When the neutral N vacancy (V_N) (next to 1 Hf, 3 Ti and 2 Zr) in HfN4Ti2Zr [I-4m2] (supercell of 32 atoms) is calculated with r²SCAN, the DOS within ~0.4 eV of EF is 0.406 states/eV per atom.
We ran rVV10 on the (010) face of Bi2Li [Cmcm] (15.3 Å slab) and found that its vacuum work function is 4.07 eV.
We ran MS2 on the (110) face of c-BN (5.1 Å slab) (remark: doubtful: it includes the strain energy of another functional's geometry) and found that its surface energy per unit area is 2.98 J/m2.
When an O substitutional on C (O_C) (site 1 of 2) in AlC4SiTi6 [P-6m2] (1/16 substitution) is calculated with r²SCAN, the energy of substitution is -3.65 eV.
When Sb [Im-3m] is calculated with PBE (remark: doubtful), the DOS within ~0.4 eV of EF is 0.617 states/eV per atom.
We ran PBEsol on a Bi substitutional on Ge (Bi_Ge) (site 2 of 2) in Ge2N4Si [P21/m] (1/8 substitution) and found that its lattice parameter a is 7.879 Å, its lattice parameter b is 3.072 Å, its unit-cell edge length c is 7.980 Å, its mean dopant-site bond length (CN = 4) is 2.125 Å and its relative change in mean atomic volume is 4.014 %.
We ran PBEsol on the (010) face of Mo2NbTaW2 [Amm2] (9.0 Å slab) and found that its surface energy per unit area is 3.07 J/m2.
We ran PBEsol on a free-standing 2D crystal of GeSSe4Sn3Te3 (remark: doubtful) and found that its DOS within ~0.4 eV of EF is 0.365 states/eV per atom.
We ran PBE+rVV10L on the (10-10) surface of 2H-SiC [P63mc] (10.7 Å film, hydrogen-capped) and found that its VBM depth below vacuum is 4.97 eV.
When a neutral Ti vacancy in rhombohedral BaTiO3 [R3m] (under -1.6% of biaxial strain in the (0001) plane, 35-atom cell) is calculated with PBEsol, the net magnetic moment of the simulation cell (spin only) is 4 μ_B and the maximum local spin moment is 0.402 μ_B.
We ran PBE on a Fe substitutional on Ni (Fe_Ni) in MoNiSi [F-43m] (1/8 substitution) and found that its energy of substitution is -0.98 eV.
When the (11-20) face of AlAsBN [R3m] (6.5 Å slab) is calculated with HSE06@PBE, the theoretical smallest direct gap is 2.058 eV.